DFT results

NaFe12Sb6 (P-31m) by r2SCAN => average surface energy γ_avg of the Wulff particle 0.74 J/m2, relative area of the most exposed facet family in the Wulff construction 57 %, flatness of the crystal's equilibrium form 1, elongation ratio of the Wulff shape 1.55, particle sphericity from the Wulff construction 0.88, nanoparticle formation energy (size 5 nm) 0.111 eV per atom
silver metagermanate (Pbcm) by r2SCAN => average surface energy γ_avg of the Wulff particle 0.48 J/m2, relative area of the most exposed facet family in the Wulff construction 61 %, flatness of the crystal's equilibrium form 2.87, elongation ratio of the Wulff shape 1.04, particle sphericity from the Wulff construction 0.73, nanoparticle formation energy (size 5 nm) -0.886 eV per atom
CsSn7Se8S6 (P-3) by r2SCAN+rVV10 => average surface energy γ_avg of the Wulff particle 0.18 J/m2, relative area of the most exposed facet family in the Wulff construction 56 %, flatness of the crystal's equilibrium form 3.45, elongation ratio of the Wulff shape 1, nanoparticle formation energy (size 5 nm) -0.463 eV per atom
TlSiTe2 (I-42m) by r2SCAN+rVV10 (remark: with most of the surface rearranged) => average surface energy γ_avg of the Wulff particle 0.21 J/m2, flatness of the crystal's equilibrium form 1, elongation ratio of the Wulff shape 1.36, particle sphericity from the Wulff construction 0.90, nanoparticle formation energy (size 5 nm) -0.096 eV per atom
Cs2Ga2Te5 (C2/c) by r2SCAN+rVV10 => average surface energy γ_avg of the Wulff particle 0.21 J/m2, relative area of the most exposed facet family in the Wulff construction 48 %, flatness of the crystal's equilibrium form 1.01, elongation ratio of the Wulff shape 2.42, particle sphericity from the Wulff construction 0.84, nanoparticle formation energy (size 5 nm) -0.703 eV per atom
NaBaZnAlSe4 (P4/nbm) by r2SCAN+rVV10 (remark: with most of the surface rearranged) => average surface energy γ_avg of the Wulff particle 0.49 J/m2, flatness of the crystal's equilibrium form 1, elongation ratio of the Wulff shape 1.24, particle sphericity from the Wulff construction 0.96, nanoparticle formation energy (size 5 nm) -1.284 eV per atom
nickel(II) titanate (C2/m) by r2SCAN (remark: with most of the surface rearranged) => average surface energy γ_avg of the Wulff particle 0.58 J/m2, relative area of the most exposed facet family in the Wulff construction 52 %, flatness of the crystal's equilibrium form 1.43, elongation ratio of the Wulff shape 1.09, particle sphericity from the Wulff construction 0.80, nanoparticle formation energy (size 5 nm) -2.325 eV per atom
magnesium metal (Pm-3n) by r2SCAN+rVV10 => average surface energy γ_avg of the Wulff particle 0.77 J/m2, flatness of the crystal's equilibrium form 1, elongation ratio of the Wulff shape 1, particle sphericity from the Wulff construction 0.98, nanoparticle formation energy (size 5 nm) 0.186 eV per atom; vs experimental value: Mg (P63/mmc): mean surface energy 0.79 J/m²